First-principles data

r2SCAN run on monoclinic Y2O3 in C2/m, (20-1) surface, ending in O over O and 2 Y finished: calculated Eg(surface) = 4.59 eV
r²SCAN+rVV10 with HSE06 band edges run on BaS₃ in P4̄2₁m, point defect Cl_S, crystallographic site 4e, x/a = 0.18, y/b = 0.68, z/c = 0.48 finished: (0/−) charge transition level above the VBM = 1.18 eV, (0/−) charge transition level below the CBM = 1.29 eV